DFT results

crystal & case & theory & remark & initial-state O 1s binding-energy shift (relative to its element's mean in the defect-free film) [eV] & initial-state O 1s binding-energy shift (relative to the same atom without the defect) [eV] \\
\hline
amorphous InGaZnO4 of low density (5.53 g/cm³) & O atom (bonded to 1 In, 1 Ga and 1 Zn; 3.42 Å from the defect) at interstitial H (charge -1; as a hydroxyl; nearest metals Zn at 2.4 Å, Ga at 2.5 Å, In at 2.5 Å, In at 2.8 Å and Ga at 3.2 Å) & r2SCAN meta-GGA & not checked against measurements; a learned potential made the glass; metals trap two of the electrons, and in HSE06 such forms are almost never as stable as charge +1; includes a lasting rearrangement of the glass; without the cell's charged background, about 0.2 eV higher per unit of positive charge; with the core hole its sign may differ & -0.74 & -0.21 \\